We ran ωB97M-V//PBE0-D3(BJ) on the gas-phase reaction SiMe2Cl2 + NH3 → SiMe2Cl(NH2) + HCl and found that its reaction enthalpy change, ΔH_rxn (298 K) is 36.4 kJ mol⁻¹, its reaction free energy at 298 K and 1 bar is 36 kJ mol⁻¹, its reaction free energy at 500 K and 1 bar is 35 kJ mol⁻¹ and its reaction free energy at 700 K and 1 bar is 33 kJ mol⁻¹.
We ran harmonic transition-state theory on optB88-vdW//rev-vdW-DF2 on the reaction Ru(dmbd)(CO)3* → Ru(CO)3* + dmbd* on Ru(0001) (dmbd: 2,3-dimethylbutadiene) (remark: the same calculation in rev-vdW-DF2 missed its lab check on barriers; a ligand is bound by another atom than usual; the path may rise further; only an estimate, as no saddle converged) and found that its log10 k_fwd (s⁻¹) at 200 °C is -0.1, its log10 k_fwd (s⁻¹) at 300 °C is 2.3 and its log10 k_fwd (s⁻¹) at 400 °C is 4.0.
When TiCl4 adsorbed on a free monolayer of WS2 (coverage 0.72 per nm², intact) is calculated with ωB97M-V//r2SCAN+rVV10 (remark: not checked against measurements), the adsorption energy (negative if bound) is -0.51 eV.
We ran r2SCAN+rVV10 on adsorbed CH₄ on bare Mo(110) (not dissociated, surface concentration 0.89E14 cm-2) and found that its Bader net charge on the adsorbed molecule or its fragments is -0.04 e and its adsorbate-induced work function change is -0.33 eV.